Simulation summary

- amorphous Al2O3 surface with an OH density of 7.2 nm⁻², reaction C2H5O* + H2 → EtOH + H* at a full inhibitor layer of ethanol (bound by EtOH + OH* → C2H5O* + H2O; 5.4 per nm²), A = 1.11 nm², P = 10 Pa: transition-state theory on ωB97M-V//r2SCAN+rVV10 (remark: r2SCAN+rVV10 missed its lab check on layers' densities and losses; one patch of a glass that a learned potential made; the reference surface relaxed to a lower form; the slab has a lower form) Arrhenius activation energy of the reaction from the adsorbed state (250 °C) 1.66 eV, log10 of the rate constant of the reaction from the adsorbed state in s⁻¹ (250 °C) -4.6, log10 of the reverse rate constant in s⁻¹ (250 °C) 12.2, Arrhenius activation energy of desorption of the gaseous product (250 °C) 0.61 eV, log10 of the rate constant of desorption of the gaseous product in s⁻¹ (250 °C) 12.3, log10 of the reaction probability per collision (250 °C) -18.7
- amorphous HfO2 with 6.7 OH per nm², HfCl4 adsorbed on a full inhibitor layer of aniline (bound by aniline + OH* → C6H6N* + H2O; 4.2 per nm²), less one molecule per cell,, 1.19 nm² cell, gas at 10 Pa: transition-state theory on rev-vdW-DF2//r2SCAN+rVV10 (remark: not checked against measurements; it binds more strongly between the inhibitors; one patch of a glass that a learned potential made; rates may be too high at low temperature; with estimated vibrations) log10 of the equilibrium fractional coverage by the intact molecule, ignoring reactions (250 °C) -10.0
- the reaction N2H4* → 2 NH2* on Mo(110) precovered with 10.7 F per nm², 1.12 nm² cell: harmonic transition-state theory on optB88-vdW//rev-vdW-DF2 (remark: the same calculation in rev-vdW-DF2 missed its lab check on clean surfaces' barriers; the layer has a lower arrangement that the search missed; any barrier to entering the layer is left out) log10 of the reaction probability per collision from the gas (300 °C, if the layer doesn't block it) 0.0
- clean β-Si3N4(0001) surface, surface Si atom (bonded to 3 N, and to Cl of the adsorbate; 0.1 Å below the adsorbate-free surface's top heavy atom; one of 3 alike) beside the adsorbed product of the step HfCl3* → HfCl2* + Cl* (earlier: HfCl4 dissociates at its bond to Cl), adsorbate coverage of 0.67 per nm²: r2SCAN on r2SCAN+rVV10 geometries (remark: the surface is metastable, as it has a lower form; the product may have lower forms) Bader charge of Si (ground state) 3.03 e, Bader charge of Si (with the core hole, counting its charge) 2.83 e, range of the initial-state Si 2p3/2 shifts over the like atoms (highest less lowest) 0.28 eV
- clean Mo(110) vs. a-Si3N4 bearing 4.3 NH2/nm² and 4.3 NH/nm², initial uptake of MoCl5 after the inhibitor bis(dimethylamino)dimethylsilane (100 Pa; a full layer wherever it stays), precursor gas at 10 Pa: transition-state theory on r2SCAN+rVV10 (no better than guessing on published processes) (remark: this method missed its lab check on sticking probabilities; first steps on ideal surfaces, not a film's selectivity; one patch of a glass that a learned potential made; the slab has a lower form; this approach missed its lab check on selectivity; uptake on Mo(110) is rough; uptake on Si3N4 may be too high) log10 of the uptake rate on Mo(110) over that on Si3N4 (250 °C) 0.0, log10 of the uptake rate on Mo(110) over that on Si3N4 (400 °C) 0.1, log10 of the uptake rate on Mo(110) over that on Si3N4 (550 °C) 0.5
- C15 Al2Sc (Fd-3m): r2SCAN+rVV10//rev-vdW-DF2 (remark: counts from a magnetic state of an element, which rev-vdW-DF2 finds nonmagnetic) formation energy -0.55 eV per atom; vs lab value: formation enthalpy -141.6 kJ/mol (reaction calorimetry)
- CH3C(C)C(C)CH3 adsorbed on the Ru (10-11) facet: r2SCAN+rVV10//rev-vdW-DF2 (remark: the same calculation in rev-vdW-DF2 missed its lab check) formation energy (against CH4(g) and H2(g)) 4.06 eV
- a-InGaZnO4, O atom (bonded to 1 In, 1 Ga and 1 Zn; 3.14 Å from the defect) at an O vacancy holding one H (charge -1; as H on metal; the missing O was bonded to 1 In, 1 Ga and 1 Zn; nearest metals Zn at 2.0 Å, In at 2.1 Å, Ga at 2.2 Å, Ga at 2.6 Å and Ga at 2.9 Å): LAK on r2SCAN geometries (remark: such values missed their lab check; a learned potential made the glass; it may ionize in a larger cell; metals trap two of the electrons, and in HSE06 such forms are almost never as stable as charge +1) quadrupole coupling C_Q of ¹⁷O 4.38 MHz
- N vacancy near the interface of a Si3N4 layer on the polar faces of GaN, 3.9-Å depth in GaN relative to interface 1, (0001) (Ga-polar) GaN face adjoining Si3N4, bonded to 4 Ga atoms: HISS (remark: one site in one model; the same calculation in HSE06 missed its lab check) transition level above valence band of GaN (+3/+1) 0.87 eV, transition level above valence band of GaN (+1/0) 3.34 eV, transition level above valence band of GaN (0/-1) 3.64 eV
- Ge, substitutional H impurity: r2SCAN (remark: this charge state isn't settled) local moment on the H atom (charge -2, in its PAW sphere) 0.00 μB
- bare W(110) slab, reaction Hf(OtBu)4 → Hf(OtBu)3* + OtBu* (Hf(OtBu)4 = tetrakis(tert-butoxo)hafnium) at a full inhibitor layer of ethanol (bound by EtOH → C2H5O* + ½ H2; 6.7 per nm²), less one molecule per cell,, A = 1.48 nm², P = 10 Pa: transition-state theory on optB88-vdW//r2SCAN+rVV10 (remark: not checked against measurements; a higher saddle may lie on the way; an inhibitor lifts off the surface, over an unknown barrier; from a constrained structure, not a true saddle; includes a rearrangement of the surface; the inhibitors move aside, over an unknown barrier; the reference layer relaxed to a lower form; with estimated vibrations) log10 of the rate constant of the reaction from the adsorbed state in s⁻¹ (250 °C) -8.6
- Ir (Fm-3m), free-standing 1.11 nm thick (111) film, 5 atomic layers, with 7.8 H atoms/nm² adsorbed in an ordered layer on the top face: r2SCAN (remark: not checked against measurements) adsorption energy per H atom (against ½ H2, negative if bound, without zero-point energy) -0.55 eV
- WBr adspecies on the Si termination of tetragonal WSi2(112): rev-vdW-DF2 net Bader charge on the adsorbate -0.05 e, work function change on adsorption (one adsorbate per 1.24 nm²) 0.15 eV, highest harmonic wavenumber of the adsorbate 256 cm-1
- 4H-SiC, Ni at the Si position, 4H polytype, charge +1, spin 1/2, on the hexagonal site of Si, about Cs symmetry, nucleus: C with 3 Si at 1.90 to 1.91 Å and 1 Ni at 1.93 Å, 1.93 Å from the atom with the most spin: r2SCAN on HSE06 geometries net spin on the atom (in its Voronoi cell) 0.009 electrons
- anatase TiO2, Mn at the Ti position, lowest-energy structure taken separately for each charge: DD-r2SCAN (remark: not checked against measurements) relaxation volume (charge -1, Fermi level at the valence band top) 1.3 Å³, relaxation volume (charge -1, Fermi level at the conduction band bottom) 1.5 Å³
- sinoite (Si2N2O), H–P defect pair (H_i–P_Si), charge 0, C1 symmetry, local vibrational mode: the highest of 4, mainly a stretch of P-H: RPBE at r2SCAN's lattice harmonic wavenumber 2319 cm-1
- CoSi2 (Fm-3m), Pt on Co's site: PBEsol on r2SCAN geometries (remark: not checked against measurements) solution energy (against bulk Pt and bulk Co) 0.18 eV
- Cu(111) (clean surface), N atom (bonded to 2 C and Si; one of 3 alike) of intact adsorbed SiH(NMe2)3, adsorbate coverage of 1.14 per nm²: r2SCAN ΔSCF on r2SCAN+rVV10 geometries (remark: not checked against measurements; the hole is probably overscreened in this small cell) core-level N 1s binding-energy shift (relative to N bonded to 2 C and Si in gaseous SiH(NMe2)3, after adding the adsorbate-free surface's work function) 0.01 eV, final-state (screening) part of the N 1s shift (relative to N bonded to 2 C and Si in gaseous SiH(NMe2)3, after adding the adsorbate-free surface's work function) -1.71 eV
- Al(iPr-amd)Cl adsorbed on Al/Co-terminated CoAl(110), iPr-amd: N,N'-diisopropylacetamidinate: rev-vdW-DF2 (remark: this method missed its lab check; the program warned about an electronic state) formation energy (against Al(s), CH4(g), NH3(g), HCl(g) and H2(g)) 2.26 eV
- a single Mo adatom on Co(0001) with Mo in a quarter of its top layer: RPBE (remark: the added element's arrangement is assumed) distance to the nearest Co atom (at its lowest site) 2.22 Å, height above the clean surface's outermost atom (at its lowest site) 1.63 Å, Bader charge (at its lowest site) 0.34 e, magnitude of its Hirshfeld spin moment (at its lowest site) 0.51 μB
- monoclinic ZrO2, O interstitial, charge +1, spin 1/2, about C1 symmetry, nucleus: Zr with 8 O at 2.05 to 2.79 Å, 2.79 Å from the atom with the most spin: DD-PBE0 on HSE06 geometries (remark: this charge is never the stable one; the isotropic part is numerically unsure by about 3 MHz; the isotropic part lacks core polarization) isotropic ⁹¹Zr hyperfine coupling a -4.51 MHz
- cubic Sc2O3, P in an interstitial position: r2SCAN with HSE06 band edges (remark: a lower state may be missing; the guest may have taken a host atom's site) lowest stable charge -3 e
- reaction Ni(tmeda)Cl2* + SiH3* → Ni(tmeda)Cl* + SiH3Cl* on Ni-terminated δ-Ni2Si(100) (axes b < a < c), tmeda: tetramethylethylenediamine: RPBE//rev-vdW-DF2 activation barrier from the separately adsorbed reactants 1.35 eV
- a-InZnO (In:Zn = 1:1), O atom (bonded to 1 In and 3 Zn; 3.19 Å from the defect) at an O vacancy holding one H (charge +1; as H on metal; the missing O was bonded to 1 In and 3 Zn; nearest metals Zn at 1.9 Å, Zn at 2.0 Å, Zn at 2.1 Å, Zn at 2.7 Å and In at 3.0 Å): LAK on r2SCAN geometries (remark: such values missed their lab check; a learned potential made the glass; includes a lasting rearrangement of the glass) quadrupole coupling C_Q of ¹⁷O -1.60 MHz
- Si(OSiH3)2(SiH3)–H species in the aqueous phase, initial state, bond at the dash not yet attacked: ωB97M-V/SMD//B3LYP-D4 Si-H Wiberg bond order (bond to the leaving group) 0.88, intrinsic atomic orbital charge on the central Si 1.24 e, intrinsic atomic orbital charge on the leaving H -0.18 e, HOMO energy -9.711 eV, LUMO energy (may be a diffuse state) 0.897 eV
- GaP, C at the Ga position, atoms exchanged with reservoirs of the pure elements: r2SCAN with HSE06 band edges (remark: not checked against measurements) formation energy with Fermi level in mid gap 4.96 eV, most stable charge with Fermi level in mid gap 0.00 e
- NO/Si(100)-(2×1)-F (one F bonded to each dimer atom), coverage 0.85 per nm², reacted: its N on 2 Si, its O on 1 Si, inserted into a surface bond, and in the surface 2 Si-Si bonds opened: r2SCAN+rVV10 (remark: not checked against measurements; other products may be lower) reactive adsorption energy from the gas (negative if exothermic) -2.06 eV
- Ti2N (P4_2/mnm), Pt in an interstitial position: PBEsol on r2SCAN geometries (remark: not checked against measurements) solution energy (against bulk Pt) 3.71 eV
- SiO2(101) (α-cristobalite, 4.9 single silanols/nm²), band of the bend of OH bonded to Si (mixed with the motion of the slab's own bonds; the lower in wavenumber of 2 such; one mode per cell) at the reacting site after the step O-H* + SiH2I2 → O-SiH2I* + HI, cell covering 1.6 square nanometres: rev-vdW-DF2 (remark: such values missed their lab check in r2SCAN+rVV10; the product may have lower forms; less sure, as it couples to atoms that were held) harmonic wavenumber 819 cm-1
- h-BN (P63/mmc), As on B's site: G0W0@r2SCAN + r2SCAN+rVV10 relaxation energies (remark: the host's gap may be too narrow; not converged with the cell's size; not checked against measurements) transition level above valence band (+1/0) 0.98 eV, transition level above valence band (0/-2) 5.61 eV
- gas-phase ion-pair formation e⁻ + SnMeBr3 → SnMeBr2⁺ + Br⁻ + e⁻: PBE0-D3(BJ)//ωB97X-D3(BJ) (remark: not checked against measurements) thermochemical threshold energy at 0 K 7.47 eV
- oxygen vacancy near the a-Al2O3/a-In3GaZn2O8 interface, at a depth of 0.4 Å in amorphous Al2O3 from interface 1, 3-fold coordinated by Al: HSE06 (remark: one site in one model; one charge is only metastable; this method missed its lab check; includes rebonding) vertical level above valence band of amorphous In3GaZn2O8 (charge 0 to +1) 0.97 eV, relaxation energy after the vertical transition (charge 0 to +1) 1.85 eV, mass-weighted displacement ΔQ between the charge states (+1/0) 7.1 amu^½ Å